Within r2SCAN+rVV10, interstitial Cl in BiIn3Te2 (space group I4/mmm) (remark: sensitive to the k-mesh, with the framework broken) is found to have a binding energy of one added Cl atom of 0.10 eV.

Within r2SCAN, Cl_i in Sc11Ge10 (space group I4/mmm, No. 139) is found to have a binding energy of one added Cl atom of 0.35 eV, a volume that one added Cl atom takes up of 19.3 Å³ and a change of the cell's net moment with one Cl atom added of 2.4 μB.

Cl_i in Mn5Si3-type Nb5Si3 was studied in r2SCAN, where its binding energy of one added Cl atom equals 0.58 eV, its volume that one added Cl atom takes up equals 9.4 Å³ and its change of the cell's net moment with one Cl atom added equals 0.00 μB.

Cl_i in Hf3BN2 (space group Immm, No. 71) was studied in r2SCAN (remark: with one N atom pushed out of its site, with the framework broken), where its binding energy of one added Cl atom equals -4.22 eV.

Within r2SCAN, Cl_i in Ti4N3 (space group R-3m, No. 166) is found to have a binding energy of one added Cl atom of -1.22 eV, a volume that one added Cl atom takes up of 14.2 Å³ and a change of the cell's net moment with one Cl atom added of 0.00 μB.

Within r2SCAN, Cl_i in cubic SrTaO3 (remark: with the framework broken) is found to have a binding energy of one added Cl atom of -0.63 eV.

Interstitial Cl in Zn5Te4Se (space group P3m1) was studied in r2SCAN (remark: may include the filling of a band), where its binding energy of one added Cl atom equals -1.05 eV.

Cl_i in Pt5Cu3 (space group R-3m, No. 166) was studied in r2SCAN, where its binding energy of one added Cl atom equals -3.01 eV, its volume that one added Cl atom takes up equals 17.3 Å³ and its change of the cell's net moment with one Cl atom added equals 0.00 μB.

Cl_i in Sc3In2Te6 (space group C2/m, No. 12) was studied in r2SCAN+rVV10 (remark: with the framework broken), where its binding energy of one added Cl atom equals 0.82 eV.

Within r2SCAN, interstitial Cl in Zr2TiC2 (space group C2/m) (remark: with one C atom pushed out of its site, with the framework broken) is found to have a binding energy of one added Cl atom of 1.39 eV.

Within r2SCAN, Cl_i in Cs2K2TeO5 (space group P4_2/mnm, No. 136) (remark: may include the filling of a band) is found to have a binding energy of one added Cl atom of 0.30 eV.

Within r2SCAN, interstitial Cl in SrRh2B2 (space group Fddd) is found to have a binding energy of one added Cl atom of -2.20 eV, a volume that one added Cl atom takes up of 17.6 Å³ and a change of the cell's net moment with one Cl atom added of 0.00 μB.

Within r2SCAN, Cl_i in Li5Sr2Pd5 (space group Pmmm, No. 47) (remark: with the framework broken) is found to have a binding energy of one added Cl atom of 2.25 eV.

Within r2SCAN, Cl_i in Ta3AlC2 MAX phase is found to have a binding energy of one added Cl atom of -2.36 eV, a volume that one added Cl atom takes up of 14.8 Å³ and a change of the cell's net moment with one Cl atom added of 0.00 μB.

Within r2SCAN, Cl_i in Pt2Te (space group P6_3/mmc, No. 194) (remark: sensitive to the k-mesh, with the framework broken) is found to have a binding energy of one added Cl atom of -0.97 eV.

Interstitial Cl in CoB (space group Pnma) was studied in r2SCAN (remark: with one B atom pushed out of its site, with the framework broken), where its binding energy of one added Cl atom equals -9.46 eV.

Within r2SCAN, Cl_i in CoAl3 (space group C2/m, No. 12) (remark: with the framework broken) is found to have a binding energy of one added Cl atom of -0.91 eV.

Within r2SCAN, Cl_i in La2AgIn8 (space group P4/mmm, No. 123) (remark: with one In atom pushed out of its site, with the framework broken) is found to have a binding energy of one added Cl atom of 1.93 eV.

Cl_i in ordered Hg0.75Zn0.25Se (space group I-42m, No. 121) was studied in r2SCAN+rVV10 (remark: with the framework broken), where its binding energy of one added Cl atom equals -0.54 eV.

Within r2SCAN+U, Cl_i in CeMn2Ge4O12 (space group P4/nbm, No. 125) is found to have a binding energy of one added Cl atom of -1.80 eV, a volume that one added Cl atom takes up of 4.0 Å³ and a change of the cell's net moment with one Cl atom added of 1 μB.

Within r2SCAN, Cl_i in pseudowollastonite-type SrSiO3 is found to have a binding energy of one added Cl atom of -1.28 eV, a volume that one added Cl atom takes up of 12.4 Å³ and a change of the cell's net moment with one Cl atom added of 1 μB.

Within r2SCAN+rVV10, Cl_i in ordered MgTe0.75S0.25 (space group Pmm2, No. 25) (remark: may include the filling of a band) is found to have a binding energy of one added Cl atom of 0.33 eV.

Cl_i in Zr3Ta3N (space group Fd-3m, No. 227) was studied in r2SCAN (remark: with one N atom pushed out of its site, with the framework broken), where its binding energy of one added Cl atom equals 1.15 eV.

Cl_i in Fe3AlSi2 (space group P4/mmm, No. 123) was studied in r2SCAN, where its binding energy of one added Cl atom equals -6.45 eV, its volume that one added Cl atom takes up equals 21.1 Å³ and its change of the cell's net moment with one Cl atom added equals 0.00 μB.

Within r2SCAN, Cl_i in MnFe5 (space group Amm2, No. 38) is found to have a binding energy of one added Cl atom of -2.15 eV, a volume that one added Cl atom takes up of 20.2 Å³ and a change of the cell's net moment with one Cl atom added of -0.53 μB.

Cl_i in Sc5S7 (space group C2/m, No. 12) was studied in r2SCAN, where its binding energy of one added Cl atom equals -0.30 eV, its volume that one added Cl atom takes up equals 15.0 Å³ and its change of the cell's net moment with one Cl atom added equals 0.00 μB.

Within r2SCAN, Cl_i in Zr3InN (space group Cmcm, No. 63) is found to have a binding energy of one added Cl atom of -1.04 eV, a volume that one added Cl atom takes up of 19.8 Å³ and a change of the cell's net moment with one Cl atom added of 0.00 μB.

Within r2SCAN, Cl_i in Mn3CoSi4 (space group R3, No. 146) (remark: with one Si atom pushed out of its site, with the framework broken) is found to have a binding energy of one added Cl atom of -4.63 eV.

Within r2SCAN, Cl_i in Hf4Co2Cd5 (space group P2/m, No. 10) (remark: with the framework broken) is found to have a binding energy of one added Cl atom of 0.43 eV.

Within r2SCAN, Cl_i in CuGa5O8 (space group F-43m, No. 216) (remark: with one O atom pushed out of its site, with the framework broken) is found to have a binding energy of one added Cl atom of -3.23 eV.

Cl_i in Mg6Zn7 (space group R-3m, No. 166) was studied in r2SCAN, where its binding energy of one added Cl atom equals 0.16 eV, its volume that one added Cl atom takes up equals 30.8 Å³ and its change of the cell's net moment with one Cl atom added equals 0.00 μB.

Within r2SCAN, Cl_i in HfZr2N4 (space group Cmcm, No. 63) (remark: may include the filling of a band, with the framework broken) is found to have a binding energy of one added Cl atom of -1.52 eV.